DFT results

At the HSE06 on r2SCAN+rVV10 geometries level, ZrO2:N,H in the polar Pca21 orthorhombic phase, 3.12% N and 3.12% H anion-site substitution (polarization flipped uniformly in a stress-free Zr32O60N2H2 cell, Pbcm route with oxygen moving to the other side of the cation planes) (remark: not checked against measurements) shows a switching barrier of 165.6 meV per formula unit.

According to HSE06 on r2SCAN+rVV10 geometries, HfO2 (polar orthorhombic Pca2₁) doped with Tb on 6.25% of the cation sublattice and charge-balanced by vacancies on 1.56% of O sites (zero stress, one Hf30Tb2O63 SQS supercell, coherent switching path through the t-phase) (remark: not checked against measurements; the tetragonal structure is distorted) has a switching barrier of 63.0 meV per formula unit.

At the PBEsol level, polar orthorhombic (Pca21) Hf0.5Zr0.5O2 with uncompensated vacancies on 1.56% of the O sites ((001) film at 0% biaxial strain, one quasi-random Hf16Zr16O63 cell, lowest unconstrained path found for polarization reversal in 32 formula units) (remark: not checked against measurements; a path that begins at a vacancy wasn't tried) shows a switching barrier of 32.7 meV per formula unit.

At the PBEsol level, In/Lu co-substituted wurtzite AlN with cation-site fractions of 4.17% In and 4.17% Lu (zero stress, single Al44In2Lu2N48 SQS, lowest-energy unconstrained switching path found, 48 f.u. reversed) (remark: not checked against measurements) shows a switching barrier of 83.0 meV per formula unit.

At the r2SCAN level, w-Zn0.67Mg0.33O:Ca with Ca at 16.7% of cation sites (stress-free, single Zn24Mg16Ca8O48 special quasirandom structure, collective polarization reversal through the hexagonal-BN-like intermediate) (remark: not checked against measurements; probably an upper bound) shows a switching barrier of 31.6 meV per formula unit.

According to r2SCAN, Sr/Ge co-substituted wurtzite GaN with cation-site fractions of 4.17% Sr and 4.17% Ge (stress-free, single Ga44Sr2Ge2N48 special quasirandom structure, collective polarization reversal through the hexagonal-BN-like intermediate) (remark: not checked against measurements) has a switching barrier of 485.8 meV per formula unit, an energy of the reversed state relative to the start, with the dopants left in place of 2.4 meV per formula unit and a spontaneous polarization (half the charge switched along c) of 131.0 μC/cm².

According to HSE06 on r2SCAN+rVV10 geometries, charge-compensated Al/Gd co-doped polar orthorhombic Hf0.5Zr0.5O2 (Pca2_1) with Al on 6.25% and Gd on 6.25% of cation sites and vacancies on 3.12% of O sites (zero external stress, single Hf14Zr14Al2Gd2O62 SQS cell, concerted ferroelectric switching by O migration across the cation layers via Pbcm) (remark: not checked against measurements) has a switching barrier of 179.1 meV per formula unit.

At the r2SCAN+rVV10 level, Hf0.5Zr0.5O2 (polar orthorhombic Pca2₁) doped with Ba on 3.12% of the cation sublattice and charge-balanced by vacancies on 1.56% of O sites (uniform switching with polar-spacer interchange, (001) film, ε_biax = -1%, one quasirandom Zr16Hf15BaO63 cell) (remark: not checked against measurements) shows a switching barrier of 74.2 meV per formula unit, an energy of the reversed state relative to the start, with the dopants left in place of 33.7 meV per formula unit and a spontaneous polarization (half the charge switched along c) of 52.2 μC/cm².

According to LDA, cation-codoped polar orthorhombic ZrO2 containing Sr (3.12% of cation sites) and Mo (3.12% of cation sites) (zero stress, single Zr30SrMoO64 SQS, lowest-energy unconstrained switching path found, 32 f.u. reversed) (remark: not checked against measurements) has a switching barrier of 16.0 meV per formula unit.

According to HSE06 on r2SCAN+rVV10 geometries, Li/Ta co-substituted wurtzite GaN with cation-site fractions of 4.17% Li and 4.17% Ta (zero stress, single Ga44Li2Ta2N48 SQS, lowest-energy unconstrained switching path found, 48 f.u. reversed) (remark: not checked against measurements) has a switching barrier of 95.5 meV per formula unit.

According to r2SCAN, wurtzite GaN with Mg on 4.17% of the cation sites and Sn on 4.17% of the cation sites (stress-free, one quasi-random Ga44Mg2Sn2N48 cell, uniform polarization reversal through the layered hexagonal structure) (remark: not checked against measurements) has a switching barrier of 456.3 meV per formula unit, an energy of the reversed state relative to the start, with the dopants left in place of 0.8 meV per formula unit and a spontaneous polarization (half the charge switched along c) of 131.5 μC/cm².

At the r2SCAN+rVV10 level, Hf0.5Zr0.5O2 (polar orthorhombic Pca2₁) doped with Er on 6.25% of the cation sublattice and charge-balanced by vacancies on 1.56% of O sites ((111) film, 0% biaxial strain, Hf15Zr15Er2O63 SQS cell, homogeneous polarization switching via Pbcm with O crossing the cation planes) (remark: not checked against measurements) shows a switching barrier of 149.3 meV per formula unit, an energy of the reversed state relative to the start, with the dopants left in place of 3.4 meV per formula unit, a spontaneous polarization (half the charge switched along c) of 66.5 μC/cm² and a spontaneous polarization (normal to the film) of 38.7 μC/cm².

According to r2SCAN+rVV10, Hf0.5Zr0.5O2 (polar orthorhombic Pca2₁) doped with Zn on 3.12% of the cation sublattice and charge-balanced by vacancies on 1.56% of O sites ((111) film, +2% biaxial strain, Zr16Hf15ZnO63 SQS cell, homogeneous polarization switching via Pbcm with O crossing the cation planes) (remark: not checked against measurements) has a switching barrier of 154.2 meV per formula unit, an energy of the reversed state relative to the start, with the dopants left in place of -1.7 meV per formula unit, a spontaneous polarization (half the charge switched along c) of 70.3 μC/cm² and a spontaneous polarization (normal to the film) of 40.0 μC/cm².

According to r2SCAN, Li/Al co-substituted wurtzite ZnO with cation-site fractions of 16.7% Li and 16.7% Al (zero stress, single Zn32Li8Al8O48 SQS, lowest-energy unconstrained switching path found, 48 f.u. reversed) (remark: not checked against measurements) has a switching barrier of 42.9 meV per formula unit.

According to r2SCAN+rVV10, wurtzite AlN with Mg on 12.5% of the cation sites and Hf on 12.5% of the cation sites, with the dopants confined to every second basal plane (stress-free, Al36Mg6Hf6N48 cell, uniform polarization reversal through the layered hexagonal structure) (remark: not checked against measurements) has a switching barrier of 142.5 meV per formula unit, an energy of the reversed state relative to the start, with the dopants left in place of 0.0 meV per formula unit and a spontaneous polarization (half the charge switched along c) of 124.0 μC/cm².

At the HSE06 on r2SCAN+rVV10 geometries level, Li/Hf co-substituted wurtzite AlN with cation-site fractions of 2.08% Li and 4.17% Hf (zero stress, single Al45Hf2LiN48 SQS, lowest-energy unconstrained switching path found, 48 f.u. reversed) (remark: not checked against measurements) shows a switching barrier of 77.2 meV per formula unit.

At the r2SCAN level, wurtzite Al0.67Sc0.33N with substitutional Si (2.08% of cations) and substitutional C (2.08% of anions) (stress-free, single Al31Sc16SiCN47 special quasirandom structure, collective polarization reversal through the hexagonal-BN-like intermediate) (remark: not checked against measurements) shows a switching barrier of 103.5 meV per formula unit, an energy of the reversed state relative to the start, with the dopants left in place of 1.4 meV per formula unit and a spontaneous polarization (half the charge switched along c) of 110.5 μC/cm².

According to LDA, polar orthorhombic (Pca21) Hf0.5Zr0.5O2 ((101) film at +2% biaxial strain, one quasi-random Hf16Zr16O64 cell, lowest unconstrained path found for polarization reversal in 32 formula units) (remark: not checked against measurements; its saddle is one of uniform reversal) has a switching barrier of 38.1 meV per formula unit.

According to LDA, wurtzite AlN with Ca on 16.7% of the cation sites and Hf on 16.7% of the cation sites ((0001) film at 0% biaxial strain, one quasi-random Al32Ca8Hf8N48 cell, lowest unconstrained path found for polarization reversal in 48 formula units) (remark: not checked against measurements) has a switching barrier of 41.4 meV per formula unit.

According to r2SCAN, cation-codoped polar orthorhombic ZrO2 containing La (6.25% of cation sites) and Nb (6.25% of cation sites) ((001)-oriented film at -2% epitaxial strain, biaxial, one Zr28La2Nb2O64 special quasirandom structure, uniform switching through the t-phase) (remark: not checked against measurements) has a switching barrier of 26.2 meV per formula unit, an energy of the reversed state relative to the start, with the dopants left in place of -6.9 meV per formula unit and a spontaneous polarization (half the charge switched along c) of 55.8 μC/cm².

At the HSE06 on r2SCAN+rVV10 geometries level, polar o-ZrO2 with 6.25% of the cations replaced by Sn ((111)-oriented film at +2% epitaxial strain, biaxial, one Zr30Sn2O64 special quasirandom structure, uniform switching through the t-phase) (remark: not checked against measurements) shows a switching barrier of 33.4 meV per formula unit.

According to LDA, polar orthorhombic (Pca21) ZrO2 with Lu on 6.25% of the cation sites and compensating vacancies on 1.56% of the O sites ((001) film at +2% biaxial strain, one quasi-random Zr30Lu2O63 cell, uniform polarization reversal with oxygen crossing the cation planes, through Pbcm) (remark: not checked against measurements) has a switching barrier of 132.7 meV per formula unit, an energy of the reversed state relative to the start, with the dopants left in place of 2.2 meV per formula unit and a spontaneous polarization (half the charge switched along c) of 66.9 μC/cm².

At the PBEsol level, polar orthorhombic (Pca21) ZrO2 ((101) film at -2% biaxial strain, lowest unconstrained path found for polarization reversal in 32 formula units) (remark: not checked against measurements) shows a switching barrier of 41.6 meV per formula unit.

According to r2SCAN+rVV10, ZrO2 (polar orthorhombic Pca2₁) doped with Tb on 6.25% of the cation sublattice and charge-balanced by vacancies on 1.56% of O sites (zero stress, one Zr30Tb2O63 SQS supercell, coherent switching path through the t-phase) (remark: not checked against measurements) has a switching barrier of 27.3 meV per formula unit, an energy of the reversed state relative to the start, with the dopants left in place of 14.1 meV per formula unit and a spontaneous polarization (half the charge switched along c) of 47.9 μC/cm².

According to PBEsol, polar o-Hf0.5Zr0.5O2 with 12.5% of the cations replaced by Ti ((111) film, +2% biaxial strain, Hf14Zr14Ti4O64 SQS cell, homogeneous polarization switching via Pbcm with O crossing the cation planes) (remark: not checked against measurements) has a switching barrier of 144.2 meV per formula unit, an energy of the reversed state relative to the start, with the dopants left in place of 4.0 meV per formula unit and a spontaneous polarization (half the charge switched along c) of 79.4 μC/cm².

According to r2SCAN+rVV10, Be/Zr co-substituted wurtzite AlN with cation-site fractions of 4.17% Be and 4.17% Zr (zero stress, single Al44Be2Zr2N48 SQS, lowest-energy unconstrained switching path found, 48 f.u. reversed) (remark: not checked against measurements) has a switching barrier of 82.1 meV per formula unit.

At the LDA level, ZrO2 (polar orthorhombic Pca2₁) doped with Sr on 6.25% of the cation sublattice and charge-balanced by vacancies on 3.12% of O sites ((001) film, -2% biaxial strain, one Zr30Sr2O62 SQS, lowest-barrier unconstrained switching path found, 32 f.u.) (remark: not checked against measurements; the path passes a structure below both polar states) shows a switching barrier of 11.9 meV per formula unit.

At the r2SCAN+rVV10 level, cation-codoped polar orthorhombic Hf0.5Zr0.5O2 containing Sc (9.38% of cation sites) and P (9.38% of cation sites) (zero stress, single Hf13Zr13Sc3P3O64 SQS, lowest-energy unconstrained switching path found, 32 f.u. reversed) (remark: not checked against measurements; may be too low) shows a switching barrier of 71.3 meV per formula unit.

At the HSE06 on r2SCAN+rVV10 geometries level, polar orthorhombic (Pca21) Hf0.25Zr0.75O2 with Y on 6.25% of the cation sites and compensating vacancies on 1.56% of the O sites (stress-free, one quasi-random Zr23Hf7Y2O63 cell, uniform polarization reversal with the polar and spacer layers swapping roles) (remark: not checked against measurements) shows a switching barrier of 37.0 meV per formula unit.

According to PBEsol, HfO2 (polar orthorhombic Pca2₁) doped with Y on 6.25% of the cation sublattice and charge-balanced by vacancies on 1.56% of O sites ((111)-oriented film at +3% epitaxial strain, biaxial, one Hf30Y2O63 special quasirandom structure, uniform switching through the t-phase) (remark: not checked against measurements; the tetragonal structure is no minimum here, so the path may pass by others) has a switching barrier of 30.2 meV per formula unit, an energy of the reversed state relative to the start, with the dopants left in place of 11.8 meV per formula unit and a spontaneous polarization (half the charge switched along c) of 39.3 μC/cm².

At the r2SCAN+rVV10 level, wurtzite AlN with zirconium substituted on 6.25% of cation sites and a compensating cation-vacancy concentration of 2.08% of cation sites ((0001) film, -2% biaxial strain, one Al44Zr3N48 SQS, lowest-barrier unconstrained switching path found, 48 f.u.) (remark: not checked against measurements) shows a switching barrier of 78.8 meV per formula unit.

According to r2SCAN+rVV10, Mg/Sn co-substituted wurtzite GaN with cation-site fractions of 12.5% Mg and 12.5% Sn (zero stress, single Ga36Mg6Sn6N48 SQS, lowest-energy unconstrained switching path found, 48 f.u. reversed) (remark: not checked against measurements) has a switching barrier of 100.0 meV per formula unit.